Computed values

formula, symmetry, theory, result
CaMgSnF6, "P312, No. 149", r2SCAN, per-atom electron population of the occupied Sn(5s) states 1.9; occupied Sn 5s band centre relative to the VBM -3.04 eV; per-atom electron population of the occupied Sn(5p) states 0.7; occupied Sn 5p band centre relative to the VBM -4.40 eV; per-atom electron population of the occupied F(2p) states 5.8; occupied F 2p band centre relative to the VBM -3.64 eV
TaVS4, "P2/m, No. 10", r2SCAN+rVV10, V–S nearest-neighbor distance 2.40 angstrom; Ta–S nearest-neighbor distance 2.44 angstrom